Relaxed structures from a DFT study of the etch step (*N)SiF3 + HCl(g) → *NH + SiClF3(g) (HCl breaking the last Si-N back bond; once the site has reacted with 2 HF) on β-Si3N4(0001) with 6.0 OH and 6.0 NH per nm²

They can include metastable forms, forms that only their symmetry keeps from distorting, and reference structures, such as a clean host or a free molecule. Many lattices were held, and may come from another functional. Learned potentials proposed many of the starting structures, and made any amorphous part.

A slab (1 Cl, 3 F, 38 H, 60 N, 8 O and 45 Si atoms), relaxed in r2SCAN+rVV10 with the first 60 atoms held:
155
Lattice="13.1581 0 0 -6.5791 11.3953 0 0 0 25" pbc="T T F"
H 10.907 0.976 6
H 6.859 1.361 6
H 1.971 1.461 6
H 4.328 4.775 6
H 0.28 5.159 6
H 8.55 5.26 6
H -2.251 8.573 6
H 6.859 8.958 6
H 1.971 9.058 6
H 4.546 1.866 6.36
H -0.657 2.727 6.36
H 9.269 3.005 6.359
H -2.033 5.664 6.36
H 5.922 6.525 6.36
H 2.689 6.803 6.359
H 4.546 9.463 6.36
H -0.657 10.323 6.36
H -3.89 10.602 6.359
N 8.772 0 7.197
Si 10.487 0.212 7.197
Si 7.731 1.379 7.197
Si 1.52 2.207 7.197
N -0.203 2.392 7.197
N 4.609 2.426 7.197
N 8.752 2.779 7.197
N 2.193 3.798 7.197
Si 3.908 4.011 7.197
Si 1.152 5.177 7.197
Si 8.099 6.006 7.197
N -1.97 6.225 7.197
N 6.376 6.191 7.197
N 2.173 6.577 7.197
N -4.386 7.597 7.197
Si -2.672 7.809 7.197
Si 7.731 8.975 7.197
Si 1.52 9.804 7.197
N -0.203 9.989 7.197
N 4.609 10.023 7.197
N -4.406 10.375 7.197
N 4.386 0 8.649
N 10.985 1.02 8.649
N 1.97 1.372 8.649
N 6.783 1.406 8.649
Si 5.059 1.591 8.649
Si -1.152 2.42 8.649
Si 9.251 3.586 8.649
N -2.193 3.799 8.649
N 4.406 4.818 8.649
N 0.203 5.205 8.649
N 8.549 5.171 8.649
Si -1.52 5.389 8.649
Si 5.427 6.218 8.649
Si 2.672 7.384 8.649
N 4.386 7.597 8.649
N -2.173 8.617 8.649
N 1.97 8.969 8.649
N 6.782 9.003 8.649
Si 5.059 9.188 8.649
Si -1.152 10.017 8.649
Si -3.908 11.183 8.649
N 8.771 0.006 10.105
Si 10.485 0.192 10.093
Si 7.739 1.395 10.097
Si 1.518 2.208 10.092
N -0.215 2.4 10.1
N 4.627 2.418 10.092
N 8.766 2.796 10.104
Si 3.92 3.998 10.101
Si 1.16 5.187 10.123
Si 8.088 6.007 10.106
N -1.932 6.215 10.106
N 6.358 6.184 10.096
N 2.17 6.596 10.104
N -4.383 7.591 10.105
Si -2.664 7.798 10.1
Si 7.742 8.979 10.097
Si 1.499 9.816 10.092
N -0.222 9.991 10.098
N 4.617 10.012 10.092
N -4.396 10.379 10.095
N 2.197 3.798 10.171
N 1.999 1.346 11.475
N 6.796 1.403 11.54
Si 5.083 1.571 11.543
Si -1.229 2.405 11.489
Si 2.673 7.44 11.543
N -2.186 8.607 11.542
N 1.945 8.995 11.54
N 6.801 9.026 11.543
N 10.99 0.987 11.553
Si 9.229 3.619 11.573
N -2.189 3.807 11.634
N 4.384 4.821 11.553
N 0.247 5.166 11.621
N 8.532 5.193 11.563
Si -1.495 5.399 11.581
Si 5.414 6.227 11.554
N 4.388 7.615 11.631
Si 5.087 9.197 11.557
Si -1.162 9.991 11.568
Si -3.902 11.17 11.563
N -2.183 11.383 11.664
H 2.39 1.96 12.186
N 4.498 2.449 12.888
N 8.746 2.723 12.933
H 0.703 2.799 12.939
N -2.026 6.273 12.931
N 6.41 6.256 12.943
N 4.552 10.047 12.943
Si 10.449 0.217 13.033
Si 7.725 1.374 13.012
N -0.219 2.349 13.005
Si 3.953 4.052 13.035
Si 8.11 6.032 13.039
N 2.204 6.604 12.959
Si -2.701 7.833 13.016
Si 7.725 8.981 13.024
Si 1.533 9.819 13.016
N -0.165 9.989 12.967
N -4.454 10.38 12.977
N 8.754 0.006 13.123
Si 1.152 5.287 13.108
N -4.396 7.623 13.117
H -0.05 1.393 13.324
N 2.25 3.959 13.531
H 2.962 6.571 13.638
H 6.092 6.953 13.619
H 4.162 9.421 13.646
H 4.284 1.855 13.682
H -0.515 10.637 13.672
H -0.752 2.805 13.773
H 9.163 3.056 13.8
H -2.098 5.701 13.773
H -3.805 10.443 13.759
H 5.48 5.137 14.204
O 11.116 0.899 14.343
O 6.767 1.326 14.336
O 4.562 4.832 14.33
O -2.261 8.671 14.343
O 6.749 8.906 14.331
O 2.067 9.034 14.345
O 8.345 5.183 14.39
H 1.783 8.111 14.395
H -1.313 8.853 14.384
H 6.098 9.62 14.374
H 6.285 2.133 14.544
O 0.274 5.418 14.454
H -0.523 4.916 14.746
H 10.814 1.725 14.765
H 9.211 4.964 14.78
Si 2.154 3.526 15.193
Cl -2.181 3.847 15.224
F 3.27 2.43 15.469
F 0.806 2.772 15.507
F 2.353 4.655 16.258

A slab (1 Cl, 3 F, 38 H, 60 N, 8 O and 45 Si atoms), relaxed in r2SCAN+rVV10 with the first 60 atoms held:
155
Lattice="13.1581 0 0 -6.5791 11.3953 0 0 0 25" pbc="T T F"
H 10.907 0.976 6
H 6.859 1.361 6
H 1.971 1.461 6
H 4.328 4.775 6
H 0.28 5.159 6
H 8.55 5.26 6
H -2.251 8.573 6
H 6.859 8.958 6
H 1.971 9.058 6
H 4.546 1.866 6.36
H -0.657 2.727 6.36
H 9.269 3.005 6.359
H -2.033 5.664 6.36
H 5.922 6.525 6.36
H 2.689 6.803 6.359
H 4.546 9.463 6.36
H -0.657 10.323 6.36
H -3.89 10.602 6.359
N 8.772 0 7.197
Si 10.487 0.212 7.197
Si 7.731 1.379 7.197
Si 1.52 2.207 7.197
N -0.203 2.392 7.197
N 4.609 2.426 7.197
N 8.752 2.779 7.197
N 2.193 3.798 7.197
Si 3.908 4.011 7.197
Si 1.152 5.177 7.197
Si 8.099 6.006 7.197
N -1.97 6.225 7.197
N 6.376 6.191 7.197
N 2.173 6.577 7.197
N -4.386 7.597 7.197
Si -2.672 7.809 7.197
Si 7.731 8.975 7.197
Si 1.52 9.804 7.197
N -0.203 9.989 7.197
N 4.609 10.023 7.197
N -4.406 10.375 7.197
N 4.386 0 8.649
N 10.985 1.02 8.649
N 1.97 1.372 8.649
N 6.783 1.406 8.649
Si 5.059 1.591 8.649
Si -1.152 2.42 8.649
Si 9.251 3.586 8.649
N -2.193 3.799 8.649
N 4.406 4.818 8.649
N 0.203 5.205 8.649
N 8.549 5.171 8.649
Si -1.52 5.389 8.649
Si 5.427 6.218 8.649
Si 2.672 7.384 8.649
N 4.386 7.597 8.649
N -2.173 8.617 8.649
N 1.97 8.969 8.649
N 6.782 9.003 8.649
Si 5.059 9.188 8.649
Si -1.152 10.017 8.649
Si -3.908 11.183 8.649
N 8.769 0.004 10.101
Si 10.481 0.19 10.089
Si 7.742 1.394 10.096
Si 1.519 2.215 10.087
N -0.215 2.39 10.103
N 4.628 2.418 10.092
N 8.766 2.797 10.104
Si 3.924 4.001 10.104
Si 1.16 5.187 10.12
Si 8.087 6.008 10.106
N -1.932 6.213 10.108
N 6.357 6.189 10.095
N 2.168 6.597 10.105
N -4.384 7.593 10.105
Si -2.664 7.796 10.1
Si 7.739 8.979 10.098
Si 1.498 9.814 10.092
N -0.223 9.989 10.097
N 4.615 10.012 10.092
N -4.402 10.384 10.097
N 2.201 3.8 10.164
N 10.971 0.989 11.547
N 2.024 1.364 11.484
N 6.801 1.402 11.539
Si 5.092 1.57 11.54
Si -1.237 2.405 11.494
Si 2.662 7.438 11.55
N -2.187 8.607 11.541
N 1.941 8.997 11.542
N 6.796 9.028 11.543
Si 9.226 3.619 11.576
N -2.191 3.807 11.644
N 4.389 4.824 11.556
N 0.248 5.153 11.612
N 8.531 5.194 11.564
Si -1.491 5.397 11.585
Si 5.411 6.233 11.554
N 4.379 7.617 11.638
Si 5.082 9.2 11.56
Si -1.162 9.988 11.567
Si -3.892 11.167 11.561
N -2.178 11.383 11.659
H 2.52 1.993 12.119
H 0.69 1.719 12.643
N -0.189 2.195 12.946
N 4.505 2.445 12.881
N 8.742 2.725 12.936
N -2.022 6.275 12.935
N 6.411 6.271 12.935
N 4.55 10.057 12.947
Si 10.43 0.219 13.022
Si 7.72 1.378 13.016
Si 3.977 4.054 13.047
Si 8.106 6.035 13.04
N 2.176 6.602 12.965
Si -2.701 7.833 13.017
Si 7.724 8.98 13.022
Si 1.526 9.816 13.019
N -0.17 9.987 12.969
N -4.457 10.382 12.969
N 8.743 0.006 13.129
Si 1.16 5.249 13.098
N -4.395 7.624 13.115
H 0.045 3.041 13.455
N 2.289 3.97 13.538
H -0.703 1.607 13.642
H 2.936 6.567 13.642
H 6.084 6.951 13.622
H 4.317 1.859 13.688
H 4.165 9.43 13.653
H -0.525 10.63 13.675
H 9.174 3.054 13.8
H -2.115 5.697 13.772
H -3.827 10.466 13.764
H 5.531 5.112 14.217
O 11.089 0.933 14.336
O 6.759 1.328 14.337
O 4.612 4.811 14.342
O -2.266 8.676 14.343
O 6.753 8.914 14.333
O 2.065 9.032 14.345
O 8.322 5.19 14.394
O 0.252 5.288 14.431
H 1.786 8.108 14.391
H -1.317 8.849 14.393
H 6.114 9.638 14.384
H 6.32 2.148 14.585
H 10.792 1.784 14.733
H -0.586 4.837 14.702
H 9.181 4.94 14.789
Si 2.156 3.499 15.18
Cl 10.904 3.851 15.245
F 3.282 2.411 15.461
F 0.815 2.718 15.471
F 2.331 4.61 16.268

A slab (3 F, 37 H, 60 N, 8 O and 45 Si atoms), relaxed in r2SCAN+rVV10 with the first 60 atoms held:
153
Lattice="13.1581 0 0 -6.5791 11.3953 0 0 0 25" pbc="T T F"
H 10.907 0.976 6
H 6.859 1.361 6
H 1.971 1.461 6
H 4.328 4.775 6
H 0.28 5.159 6
H 8.55 5.26 6
H -2.251 8.573 6
H 6.859 8.958 6
H 1.971 9.058 6
H 4.546 1.866 6.36
H -0.657 2.727 6.36
H 9.269 3.005 6.359
H -2.033 5.664 6.36
H 5.922 6.525 6.36
H 2.689 6.803 6.359
H 4.546 9.463 6.36
H -0.657 10.323 6.36
H -3.89 10.602 6.359
N 8.772 0 7.197
Si 10.487 0.212 7.197
Si 7.731 1.379 7.197
Si 1.52 2.207 7.197
N -0.203 2.392 7.197
N 4.609 2.426 7.197
N 8.752 2.779 7.197
N 2.193 3.798 7.197
Si 3.908 4.011 7.197
Si 1.152 5.177 7.197
Si 8.099 6.006 7.197
N -1.97 6.225 7.197
N 6.376 6.191 7.197
N 2.173 6.577 7.197
N -4.386 7.597 7.197
Si -2.672 7.809 7.197
Si 7.731 8.975 7.197
Si 1.52 9.804 7.197
N -0.203 9.989 7.197
N 4.609 10.023 7.197
N -4.406 10.375 7.197
N 4.386 0 8.649
N 10.985 1.02 8.649
N 1.97 1.372 8.649
N 6.783 1.406 8.649
Si 5.059 1.591 8.649
Si -1.152 2.42 8.649
Si 9.251 3.586 8.649
N -2.193 3.799 8.649
N 4.406 4.818 8.649
N 0.203 5.205 8.649
N 8.549 5.171 8.649
Si -1.52 5.389 8.649
Si 5.427 6.218 8.649
Si 2.672 7.384 8.649
N 4.386 7.597 8.649
N -2.173 8.617 8.649
N 1.97 8.969 8.649
N 6.782 9.003 8.649
Si 5.059 9.188 8.649
Si -1.152 10.017 8.649
Si -3.908 11.183 8.649
N 8.77 0.005 10.103
Si 10.487 0.199 10.097
Si 7.741 1.395 10.096
Si 1.503 2.209 10.089
N -0.22 2.405 10.092
N 4.635 2.423 10.09
N 8.764 2.799 10.106
Si 3.92 3.996 10.101
Si 1.164 5.181 10.113
Si 8.089 6.005 10.101
N -1.936 6.215 10.108
N 6.357 6.185 10.101
N 2.177 6.593 10.107
N 8.771 7.592 10.112
Si -2.666 7.798 10.096
Si 7.739 8.982 10.097
Si 1.505 9.816 10.091
N -0.218 9.987 10.095
N 4.611 10.008 10.096
N -4.389 10.372 10.092
N 2.201 3.797 10.169
N 2.035 1.339 11.441
N 10.974 0.997 11.544
N 6.792 1.4 11.536
Si 5.081 1.57 11.538
N -2.199 8.628 11.53
N 1.947 8.991 11.542
N 6.795 9.03 11.547
Si -1.177 2.391 11.551
Si 9.251 3.608 11.576
N 4.389 4.818 11.562
N 0.251 5.155 11.601
N 8.556 5.194 11.553
Si -1.492 5.387 11.578
Si 5.419 6.226 11.563
Si 2.663 7.432 11.555
Si 5.075 9.208 11.571
Si -1.154 9.995 11.56
Si -3.888 11.17 11.551
N -2.175 3.8 11.661
N 4.385 7.611 11.669
N -2.173 11.381 11.667
H 2.243 1.943 12.228
N 4.505 2.438 12.902
N 8.693 2.755 12.936
N -1.995 6.308 12.913
Si 10.442 0.259 13.034
H 0.22 1.283 12.979
Si 7.718 1.373 13.009
N -0.233 2.197 12.983
Si 3.964 4.043 13.04
Si 8.152 6.04 13.004
N 6.44 6.235 12.952
N 2.159 6.592 12.977
Si -2.691 7.855 13.002
Si 7.724 8.996 13.019
Si 1.536 9.824 13.013
N -0.168 9.983 12.972
N 4.557 10.073 12.964
N -4.451 10.391 12.972
N 8.749 0.008 13.124
H 0.529 2.847 13.119
Si 1.146 5.236 13.079
N -4.389 7.638 13.136
H 4.181 1.818 13.637
N 2.268 3.959 13.566
H 2.926 6.544 13.647
H 6.135 6.956 13.609
H 4.126 9.45 13.648
H -0.488 10.688 13.638
H -3.796 10.445 13.749
H 9.136 3.036 13.804
H -1.83 5.856 13.802
H 11.695 1.644 14.184
H 5.501 5.143 14.159
O 10.89 1.102 14.344
O 6.745 1.309 14.324
O 4.591 4.824 14.328
O 8.615 5.178 14.325
O -2.236 8.672 14.339
H -1.306 8.949 14.29
O 6.746 8.913 14.328
O 2.074 9.03 14.337
H 6.048 9.587 14.308
H 6.127 2.047 14.396
O 0.13 5.296 14.37
H 1.804 8.102 14.356
H -0.231 4.471 14.716
H 8.818 5.731 15.087
Si 2.191 3.546 15.223
F 3.238 2.398 15.521
F 0.786 2.926 15.612
F 2.436 4.707 16.248
